compound; symmetry; case; functional; remark; result
(110)-oriented MnCoPd2 surface; Pmmm, orthorhombic; 6.7 Å thick film; DFT-PBE; -; "density of states within about 0.2 eV of the Fermi energy 0.987 states/eV per atom; spin polarisation of the electronic states near the Fermi level -73.04 %; largest on-site spin moment 3.975 Bohr magnetons"
K; -; (001) film, about 8 Å thick; PBE+SOC; -; density of states within about 0.2 eV of the Fermi energy 0.881 states/eV per atom
TiMoN; Imma, orthorhombic; -; DFT (LDA); -; density of states within about 0.2 eV of the Fermi energy 0.610 states/eV per atom
C54 TiGe2; Fddd; (010) surface, 6.5 Å film; DFT-PBE; -; density of states within about 0.2 eV of the Fermi energy 0.515 states/eV per atom
(10-11)-oriented SrAg4As2 surface; R-3m, rhombohedral; 11.8 Å thick film; DFT-PBE; -; density of states within about 0.2 eV of the Fermi energy 0.298 states/eV per atom
(11-20)-oriented Ti4CrFe2Ni surface; R3m, rhombohedral; 6.3 Å thick film; r²SCAN+rVV10; doubtful; density of states within about 0.2 eV of the Fermi energy 1.099 states/eV per atom
L12 LiAu3; -; -; RPBE+D3; doubtful; density of states within about 0.2 eV of the Fermi energy 0.255 states/eV per atom
Ni2In3; -; (0001) film, ≈10 Å thick, In → Au substitution at the outermost In sites; DFT-PBEsol; -; density of states within about 0.2 eV of the Fermi energy 0.567 states/eV per atom
(100)-oriented TiNbSi2 surface; Immm, orthorhombic; 7.1 Å thick film; DFT-PBEsol; -; density of states within about 0.2 eV of the Fermi energy 0.685 states/eV per atom
(001)-oriented silver surface; Fm-3m, cubic; 4.1 Å thick film; DFT-r2SCAN; -; density of states within about 0.2 eV of the Fermi energy 0.311 states/eV per atom
CoNiSi4; R-3m; (11-20) surface, 5.7 Å film; DFT-PBE; -; density of states within about 0.2 eV of the Fermi energy 0.583 states/eV per atom
(010)-oriented IrNiGeSi surface; Pmc21, orthorhombic; 5.9 Å thick film; DFT-r2SCAN; doubtful; density of states within about 0.2 eV of the Fermi energy 0.511 states/eV per atom